DFT results

* ordered Rb2.5Li0.5Sb [P63/mmc]: r²SCAN+rVV10 Sb quadrupolar coupling magnitude 18.4 MHz, highest ν_NQR(Sb) 5.53 MHz
* Sc-Mg-Fe compound Sc2Mg2Fe [I4/mmm]: r²SCAN Mg quadrupolar coupling magnitude 1.38 MHz, highest ν_NQR(Mg) 0.414 MHz, zz component of the Fe electric-field-gradient tensor in its principal axis system 1.21 ×10²¹ V/m², asymmetry parameter of the electric field gradient at Fe 0.00
* CrTiGeO6 [P42nm]: r²SCAN+U Ti quadrupolar coupling magnitude 13.9 MHz, highest ν_NQR(Ti) 2.99 MHz, zz component of the Ge electric-field-gradient tensor in its principal axis system -1.77 ×10²¹ V/m², asymmetry parameter of the electric field gradient at Ge 0.04, Ge quadrupolar coupling magnitude 8.40 MHz, highest ν_NQR(Ge) 1.40 MHz
* LaMgCoGa2 [P4/mmm]: r²SCAN Mg quadrupolar coupling magnitude 14.0 MHz, highest ν_NQR(Mg) 4.21 MHz, zz component of the Co electric-field-gradient tensor in its principal axis system -2.15 ×10²¹ V/m², asymmetry parameter of the electric field gradient at Co 0.00, Co quadrupolar coupling magnitude 21.8 MHz, highest ν_NQR(Co) 4.67 MHz